## (110)-oriented molybdenum with 1.2 × 10¹⁴ bromine atoms/cm² added to its bare surface, recoil ejection of MoBr from the surface, whole MoBr group kicked away from the surface along its normal, ligands shared with neighbours included, 10 Mo-Mo and 2 Br-Mo surface bonds, Mo 2.09 Å below the topmost atom, 0.84 nm² slab cell at 0 K, single trajectory, 9.467 eV recoil
r2SCAN molecular dynamics results
MoBr kinetic energy perpendicular to the surface at 172.03 fs: 1.02 eV
MoBr kinetic energy perpendicular to the surface at 232.03 fs: 0.42 eV
MoBr kinetic energy perpendicular to the surface at 316.03 fs: 0.21 eV